r2SCAN+rVV10 predicts that the reaction Si(OH)(OtBu)3 → Si(OtBu)3* + OH* (Si(OH)(OtBu)3 = tris(tert-butoxy)(hydroxy)silane) on clean Cu(111) (A = 1.48 nm² per cell) has a Bader charge of the reacting Cu atom at the transition state of -0.11 e, a Bader charge of the reacting Si atom at the transition state of 2.82 e and a Bader charge of the reacting O atom at the transition state of -1.33 e.